First-principles data

## WMoRhAl5 (P4/mmm), Cd(Al) center (next to 6 Al, 2 Mo, 2 Rh and 2 W), sublattice concentration 1/20
r²SCAN-L results
mean density of states in a window of roughly ±0.4 eV centred on E_F: 0.660 states/eV per atom

## Mg2Au2Ag (P4/mbm)
r²SCAN results
remark: doubtful
mean density of states in a window of roughly ±0.4 eV centred on E_F: 0.272 states/eV per atom

## Cu3NiTe4 (P-43m)
HSE06 results
mean density of states in a window of roughly ±0.4 eV centred on E_F: 0.546 states/eV per atom

## Mo2Ir3Co3 (P-6m2), Ru(Co) center, sublattice concentration 1/9
HSE06 results
remark: doubtful: the cell isn't fully relaxed
mean density of states in a window of roughly ±0.4 eV centred on E_F: 0.351 states/eV per atom
spin polarisation in the vicinity of the Fermi level: 2.12 %
total spin magnetic moment of the cell: 11.89 Bohr magnetons
maximum spin magnetic moment on a single atom: 2.038 Bohr magnetons

## V3MnRe2Co3Pt3 (P-1)
PBEsol results
remark: doubtful: it relaxed to a cell whose proportions differ from the given one's by over 8%
mean density of states in a window of roughly ±0.4 eV centred on E_F: 0.820 states/eV per atom
spin polarisation in the vicinity of the Fermi level: 2.21 %
Voigt–Reuss–Hill shear modulus: 157.7 GPa
Hill-averaged Young's modulus: 395.6 GPa
highest phonon frequency at q = 0 for the cell used in the calculation: 286.3 cm^-1
maximum spin magnetic moment on a single atom: 2.347 Bohr magnetons

## WMoRu4Ir2 (Amm2), Mo(Ir)^0 center, supercell of 32 atoms
r²SCAN results
mean density of states in a window of roughly ±0.4 eV centred on E_F: 0.722 states/eV per atom

## Ta2W2S7Te (P1)
r²SCAN results
mean density of states in a window of roughly ±0.4 eV centred on E_F: 0.427 states/eV per atom

## Fe7Co (Fmmm), Pt(Co) center, sublattice concentration 1/4
r²SCAN results
remark: doubtful: it relaxed to a cell whose proportions differ from the given one's by over 8%
mean density of states in a window of roughly ±0.4 eV centred on E_F: 0.616 states/eV per atom
spin polarisation in the vicinity of the Fermi level: -53.70 %
total spin magnetic moment of the cell: 83.53 Bohr magnetons
maximum spin magnetic moment on a single atom: 2.950 Bohr magnetons

## Zr2Ge3SiN8 (Imm2)
PBEsol results
mean density of states in a window of roughly ±0.4 eV centred on E_F: 0.063 states/eV per atom

## MgPt3 (Cmmm)
LDA results
mean density of states in a window of roughly ±0.4 eV centred on E_F: 0.637 states/eV per atom
Voigt–Reuss–Hill shear modulus: 88.16 GPa
Hill-averaged Young's modulus: 234.6 GPa
Poisson's ratio ν_H in the Hill approximation: 0.331

## omega-Ti, Nb(Ti) center (11-fold site), sublattice concentration 1/48
HSE06 results
mean density of states in a window of roughly ±0.4 eV centred on E_F: 0.675 states/eV per atom

## Y4GaN3 (P63/mmc), neutral N interstitial, 48-atom cell
r²SCAN results
mean density of states in a window of roughly ±0.4 eV centred on E_F: 0.241 states/eV per atom